First-principles data

We ran the Bethe-Salpeter equation for an X-ray absorption spectrum (on r2SCAN's bands) on SrWN3 (P1) (remark: at one of N's 6 sites) and found that its N K-edge XANES first-peak cross section (BSE) is 1.77 Mb.
When monoclinic TaTe2 (#12) is calculated with vdW-DF3-opt2, the enthalpy of formation is -0.35 eV per atom.
We ran r2SCAN meta-GGA on ordered In0.5Al0.5N (#156) and found that its average volume per atom is 12.9 A^3/atom.
We ran r2SCAN meta-GGA on MgSb (001) (#129) and found that its surface energy σ is 0.26 J m-2.
When InNiY (#189) is calculated with phonons alone in r2SCAN, at 300 K, the electronic mean free path ℓ at room temperature from r²SCAN, with any spin–orbit coupling correction included is 3.8 nm and the electron-phonon resistivity ρ_e-ph at room temperature is 47.06 micro-ohm cm.
We ran Boltzmann equation in r2SCAN+U, with K's mass set to 132.9 on KGdCuO3 (C2/m) (temperature: 300, mass of: K, mass: 132.9) (remark: without scattering by spins) and found that its orientation-averaged phonon thermal conductivity at room temperature from the Boltzmann transport equation using r²SCAN+U and a modified mass for one element is 4.58 W/m·K, its lattice thermal conductivity along the most conductive direction at room temperature from the Boltzmann transport equation (r2SCAN+U, atomic mass of one element changed) is 6.55 W/m·K, its lattice thermal conductivity along the least conductive direction at room temperature (BTE, r2SCAN+U, atomic mass of one element modified) is 2.34 W/m·K, its ratio of highest to lowest directional lattice thermal conductivity at room temperature from the Boltzmann transport equation with r2SCAN+U and a modified atomic mass for one element is 2.80, its mean lattice thermal conductivity κ_l at room temperature with all elements monoisotopic and one assigned a different mass (Boltzmann transport, r2SCAN with a Hubbard U) is 4.63 W/m·K and its κ_L along a at room temperature (r2SCAN+U BTE, one element's mass changed) is 4.83 W/m·K.
When NaErF4 (I41/amd) is calculated with r2SCAN meta-GGA, the modulus of elasticity in shear is 40 GPa and the modulus of elasticity is 103 GPa.
We ran r2SCAN meta-GGA on Sb2O3 (P212121) and found that its calculated Kane energy E_P of the lowest direct interband transition is 0.11 eV.
When CoGa4 (#166) is calculated with r2SCAN meta-GGA, the calculated density is 6.78 g/cc, the E_hull (compound itself excluded from the hull) is 82 meV/atom, the cohesive energy per atom is 3.28 eV per atom and the density of states at the Fermi energy is 0.34 per eV per atom.
When AlCa3Ga3 (#44) is calculated with r2SCAN meta-GGA, the magnetic moment is 0.00 μB per atom.
When ordered CdTe0.75S0.25 (#31) is calculated with r2SCAN+rVV10, the calculated density is 5.61 g/cc, the E_hull (compound itself excluded from the hull) is 14 meV/atom and the cohesive energy per atom is 2.56 eV per atom.
We ran r2SCAN+rVV10 on Bi2AsTe (R-3m) and found that its calculated density is 8.67 g/cc, its E_hull (compound itself excluded from the hull) is 95 meV/atom, its cohesive energy per atom is 2.69 eV per atom and its density of states at the Fermi energy is 0.54 per eV per atom.